DFT-PBEsol gives Ag1 Ga1 Zr4 (I422, tetragonal) (-0.8% strain applied along the [100] axis) a volume of 20.1 Å^3/atom.

DFT (r2SCAN) predicts that In3AlAs2Bi2 (P3m1) has a volume of 31.7 Å^3/atom.

TASK predicts that La2Al2Se (C2/m) has a density of electronic states g(E) within roughly 0.4 eV on either side of the Fermi level of 0.348 states/eV per atom.

r2SCAN+SOC gives Au4 Bi3 Sb1 Sr4 (P-43m, cubic) (remark: doubtful) a density of electronic states g(E) within roughly 0.4 eV on either side of the Fermi level of 0.147 states/eV per atom.

DFT (r2SCAN) predicts that Fe1 La2 Na1 O6 (R-3, rhombohedral) has an electron effective mass m* of 1.78 mₑ.

MS2 predicts that TaPd2 (Immm) (+3.6% biaxial strain in the (001) plane, other dimensions held) has a mean Fermi velocity ⟨vF⟩ of 4.733 10⁵ m/s.

rVV10+SOC predicts that Mo2 S3 Se3 V1 (P3m1, trigonal) (remark: doubtful) has a density of electronic states g(E) within roughly 0.2 eV on either side of the Fermi level of 0.481 states/eV per atom and a largest on-site spin moment of 0.609 μB.

HISS predicts that Al3 As4 B2 N1 (R3m, rhombohedral) (lattice fixed to that of Ga3B2NAs4) (remark: doubtful) has a calculated band-gap energy of 0.53 eV.

WC predicts that ordered Mg0.75Hg0.25Te (P-43m, cubic) (+3% strain applied along the [001] axis) has a strain-induced change in total energy of 1.989 meV/atom and a uniaxial stress (+ tensile, − compressive) of 0.666 GPa.

DFT-PBEsol predicts that Lu3 Zr1 (Pm-3m, cubic) (remark: doubtful) has a mean Fermi velocity ⟨vF⟩ of 2.730 10⁵ m/s.

PET-OMAD-S (machine-learned potential) gives Cl6 K1 Na2 Y1 (R3, rhombohedral) a bulk modulus B of 19 GPa.

DFT (r2SCAN) gives Ga2AlBSb4 (P3m1) (-2% biaxial strain in the (0001) plane) a unit-cell edge length a of 4.090 Å, a c lattice constant of 14.03 Å, a D_calc of 5.426 g/cm³, a mean nearest-neighbor separation of 2.494 Å, a shortest Ga–neighbor distance in the first coordination shell of 2.569 Å and a distance from Ga to its farthest first-shell neighbor of 2.648 Å.

vdW-DF3-opt1 gives Bi2 Ge3 Se1 Te5 (R3m, rhombohedral) a calculated band-gap energy of 0.00 eV.

DFT-PBEsol gives Cu1 La2 Ni1 (Amm2, orthorhombic) a bulk modulus B of 51 GPa.

hybrid DFT (HSE06) gives P3 Se2 Te1 Y6 (C2/m, monoclinic) a density of electronic states g(E) within roughly 0.4 eV on either side of the Fermi level of 0.293 states/eV per atom.

r2SCAN+D3(BJ)-ATM gives Ag2 Ba1 Sn3 (P6/mmm, hexagonal) a volume of 26.6 Å^3/atom.

SCAN predicts that Hf1 Mo2 Nb1 (Fm-3m, cubic) has a calculated band-gap energy of 0.00 eV.

r2SCAN+SOC gives TaCu2 (P63/mmc) a volume of 13.8 Å^3/atom.

BEEF-vdW gives Mg2AgZn3 (R-3m) a density of electronic states g(E) within roughly 0.4 eV on either side of the Fermi level of 0.275 states/eV per atom.

DFT-PBEsol gives Be1 S5 Se3 Zn7 (P3m1, trigonal) a volume of 19.7 Å^3/atom.

DFT (r2SCAN) predicts that Br2 Cl4 Hf1 Rb2 (I4/m, tetragonal) (remark: without LO-TO splitting) has a highest Γ-point phonon frequency of 313 cm⁻¹.

TPSS predicts that B1 Ga3 N4 (P-43m, cubic) has an excess enthalpy over a mechanical mixture of F-43m BN and F-43m GaN of 195.6 meV/atom.

r2SCAN+SOC predicts that Ga5 Ir1 Sc3 (P-62m, hexagonal) has a calculated band-gap energy of 0.00 eV.

WC gives Ge1 Hf1 Mo1 (Pnma, orthorhombic) (+1.5% strain applied along the [010] axis) a density of electronic states g(E) within roughly 0.4 eV on either side of the Fermi level of 0.469 states/eV per atom.